α-cristobalite SiO₂(101) surface with 4.9 NH₂/nm², reaction N-H* + ZrCp(NMe2)3 → N-Zr(C5H5)(NMe2)2* + HNMe2 (first ligand exchange), cell area 1.63 nm² | r2SCAN+rVV10 (remark: this method missed its lab check on barriers; the surface is metastable, as it has a lower form) | transition-state energy above the adsorbed reactants: 0.43 eV | transition state energy ETS referenced to the non-interacting reactants: -0.50 eV | activation barrier for the reverse reaction, starting from the adsorbed products: 0.51 eV | overall ΔE‡ including the desorption step (greatest rise from any state to any that follows it): 0.43 eV
silicon (100)-(2×1) with a single chlorine on each dimer atom, etch step (*Si)2(*SiCl)SnCl + Cl(g) → Sn-Cl-Si, with the radical bridging the two atoms whose bond has parted (Cl• breaking the Sn-Si back bond, from the Sn side; Sn in place of the reacting Si atom), 1.18 nm² supercell | r2SCAN+rVV10 (remark: this method missed its lab check on barriers; a barrierless path may exist; its electronic state is in doubt; other bonds change too; semilocal DFT tends to lower or remove radicals' barriers; the saddle may be that of another motion) | ΔE‡ from an intermediate: 0.42 eV | reverse reaction barrier with an intermediate as the initial state: 1.32 eV | effective barrier, defined as the largest rise from any state to a later state: 0.42 eV
Ge(110):H (1 H per top Ge), etch step (*Ge)(*GeH)Ge(OH)2 + H2O(g) → (*GeH)Ge(OH)3 + *GeH (H2O breaking the Ge-Ge back bond; once the site has reacted with 1 H2O), cell area 1.36 nm² | r2SCAN+rVV10 (remark: this method missed its lab check on barriers) | intrinsic activation barrier (referenced to the adsorbed reactants): 1.07 eV | transition state energy ETS referenced to the free reactants: 0.59 eV | reverse barrier height: 0.98 eV
adsorbate-free (0001) surface of alpha-phase Al₂O₃, etch step COF2(g) → COF (on 1 Al and 1 O) + F (on 1 Al), with the surface's Al-Al, Al-O and Al-O parted (COF2 breaking its C-F bond), cell area 1.37 nm² | RPBE//r2SCAN+rVV10 (remark: not checked against measurements; a higher saddle may lie on the way; a lower path may exist) | intrinsic activation barrier (referenced to the adsorbed reactants): 0.62 eV | transition state energy ETS referenced to the free reactants: 0.28 eV | reverse barrier height: 2.58 eV